{"compound": "Mn2Au9Ag", "space_group": "P4/mmm, #123", "system": "neutral Mn-on-Au antisite defect (MnAu) (site 1 of 4), cell size N_atoms = 24", "method": "r²SCAN", "remark": "not the ground state", "mean outward displacement of first-shell atoms from the defect site [Å]": -0.021, "maximum host-atom displacement [Å]": 0.036}
{"compound": "UNiO4", "space_group": "Imma", "system": "neutral O vacancy (next to 2 Ni and 1 U), 24-atom cell", "method": "PBEsol", "mean outward displacement of first-shell atoms from the defect site [Å]": 0.061, "maximum host-atom displacement [Å]": 0.465}
{"compound": "Rh2PtSn", "space_group": "P4/mmm, #123", "system": "neutral Pt-site vacancy (VPt), cell size N_atoms = 32", "method": "r²SCAN", "mean outward displacement of first-shell atoms from the defect site [Å]": -0.026, "maximum host-atom displacement [Å]": 0.059}
{"compound": "lanthanum dititanate", "space_group": "C2/m, #12", "system": "neutral Ti-site vacancy (VTi), cell size N_atoms = 33", "method": "HSE06", "mean outward displacement of first-shell atoms from the defect site [Å]": -0.512, "maximum host-atom displacement [Å]": 2.274}
{"compound": "Y3Fe7Si2", "space_group": "C2/m, #12", "system": "neutral Fe-on-Y antisite defect (FeY) (16-fold site), cell size N_atoms = 36", "method": "PBEsol", "mean outward displacement of first-shell atoms from the defect site [Å]": -0.064, "maximum host-atom displacement [Å]": 0.104}
{"compound": "ZrTa2AlC2", "space_group": "P6_3/mmc, #194", "system": "neutral Zr-site vacancy (VZr), cell size N_atoms = 48", "method": "r²SCAN", "mean outward displacement of first-shell atoms from the defect site [Å]": 0.066, "maximum host-atom displacement [Å]": 0.076}
{"compound": "Sr3Pt4Ga7", "space_group": "P-1", "system": "neutral Ga vacancy (5-fold site), 28-atom cell", "method": "r²SCAN", "mean outward displacement of first-shell atoms from the defect site [Å]": 0.187, "maximum host-atom displacement [Å]": 0.473}
{"compound": "UIrSn", "space_group": "P-62m, #189", "system": "neutral U-on-Ir antisite defect (UIr) (next to 6 Sn and 3 U), cell size N_atoms = 27", "method": "PBEsol", "mean outward displacement of first-shell atoms from the defect site [Å]": 0.048, "maximum host-atom displacement [Å]": 0.494}
{"compound": "HfPd2In", "space_group": "P4/mmm, #123", "system": "neutral Hf-site vacancy (VHf), cell size N_atoms = 32", "method": "r²SCAN", "mean outward displacement of first-shell atoms from the defect site [Å]": 0.154, "maximum host-atom displacement [Å]": 0.171}
{"compound": "Si6C", "space_group": "R3m, #160", "system": "neutral Si-site vacancy (VSi) (site 11 of 12), cell size N_atoms = 42", "method": "r²SCAN", "mean outward displacement of first-shell atoms from the defect site [Å]": -0.421, "maximum host-atom displacement [Å]": 0.743}
{"compound": "Rb2K2OBr2", "space_group": "I4/mmm, #139", "system": "neutral O-site vacancy (VO), cell size N_atoms = 35", "method": "r²SCAN", "mean outward displacement of first-shell atoms from the defect site [Å]": 0.210, "maximum host-atom displacement [Å]": 0.385}
{"compound": "MoNi14Ge", "space_group": "P4/mmm, #123", "system": "neutral Ni-site vacancy (VNi) (site 4 of 5), cell size N_atoms = 32", "method": "PBEsol", "mean outward displacement of first-shell atoms from the defect site [Å]": -0.040, "maximum host-atom displacement [Å]": 0.080}